Computed values

According to PBE, Ga3PAs2 (space group Cm) (-2.4% uniaxial strain along [001]) has an average volume per atom of 22.5 Å³ per atom. At the r²SCAN level, AlTaN (space group P4/nmm) (remark: doubtful: it includes the strain energy of another functional's geometry) shows a formation energy of -0.68 eV atom⁻¹. At the PET-OMAD-S+D3(BJ) (machine-learned potential) level, trigonal Te (space group P3221) (+1.6% uniaxial strain along [11-20], other dimensions held) (remark: doubtful: it relaxed to a cell whose proportions differ from the given one's by over 8%) shows a strain energy of 1.633 meV atom⁻¹ and a uniaxial normal stress (compression negative) of 1.014 GPa. According to r²SCAN, ordered CdBiS2I0.5Br0.5 (space group Cm) (+2.4% biaxial strain in the (001) plane) has a maximum distance from Cd to its first-shell neighbors of 2.989 Å and an εzz (z normal to the (001) plane) of -2.088 %. At the PET-MAD-S 1.6 (machine-learned potential) level, ordered KCdP0.5Sb0.5 (space group P3m1) (remark: without LO-TO splitting) shows an ω_max(Γ) of 191 cm⁻¹. According to r²SCAN, PdHfSe4 (space group P2/m) has a DOS within ~0.2 eV of EF of 0.180 states/eV per atom. According to vdW-DF-C09, ScRuBi2O6 (space group P4/mmm) (at 8 GPa) has a magnetic moment of 0.07 μB/atom. At the LDA level, YTaBr7Cl (space group P1) (-1.2% biaxial strain in the (100) plane) shows an average volume per atom of 27.7 Å³ per atom. At the PBEsol level, a sheet of GeSe (+4.8% uniaxial strain along a shortest lattice vector) shows a lattice constant a of 4.133 Å, a unit-cell parameter b of 3.931 Å, an average nearest-neighbor distance of 2.490 Å, a thickness t measured between outermost atomic centres of 2.646 Å, a minimum distance from Ge to its nearest neighbors of 2.490 Å and a maximum distance from Ge to its first-shell neighbors of 2.734 Å. According to GFN1-xTB (tight binding), Ti4V3N7 (space group C2/m) (-1% uniaxial strain along [100]) has an average volume per atom of 8.3 Å³ per atom. According to PBEsol, AlZn (space group Pmma) has a computed band gap of 0.00 eV. At the r²SCAN level, CaSrAsI (space group Pmm2) (-0.5% biaxial strain in the (001) plane) shows a maximum distance from Ca to its first-shell neighbors of 2.789 Å. At the PBEsol level, GaCuSSe (space group Cc) (at 2 GPa) shows an average electron effective mass of 0.09 m_e. According to HSE06@PBE, SiPCl (space group P1) (-0.8% uniaxial strain along [001]) has a computed band gap of 1.34 eV. Experiment gives unstrained TaN (ε, hexagonal B35) a band gap of 0 eV (a metal, no gap). According to PBEsol, θ-TaN (space group P-6m2) (-1% biaxial strain in the (0001) plane) has a computed band gap of 0.00 eV. According to PBE, ordered Si0.875Ge0.125 (space group P-43m) has a bulk elastic modulus of 85 GPa. According to r²SCAN, LaSiGeTaO8 (space group I-4m2) has a formation energy of -2.81 eV atom⁻¹. At the PBE level, In2GeHfO7 (space group Cm) shows a formation energy of -2.02 eV atom⁻¹. At the PET-OMat-S (machine-learned potential) level, Sc7AlN8 (space group C2/m) shows a lowest optical phonon frequency at Γ (imaginary shown as negative) of 140.9 cm⁻¹. At the PBE+U level, Y2FeCoO6 (space group P21/c) shows a largest single-site spin moment (m_max) of 4.220 Bohr magnetons. At the PBE+D3(BJ) level, 1T-VCl2 (space group P-3m1) (remark: not the ground state) shows a magnetic moment of 1.00 μB/atom. At the CHGNet 0.3.0+D3(BJ) (machine-learned potential) level, ordered W0.75Mo0.25S0.75Se1.25 (space group P3m1) (-2.4% biaxial strain in the (0001) plane) shows a strain energy of 13.52 meV atom⁻¹ and an average of the two in-plane principal stresses (tension taken as positive) of -4.880 GPa. At the PBE level, HfK2F6 (space group C2/c) shows a computed min. direct gap of 6.788 eV. At the PBE level, ordered Ge1.5Si1.5N4 (space group R3) (-0.75% uniaxial strain along [0001]) shows an average electron effective mass of 0.34 m_e.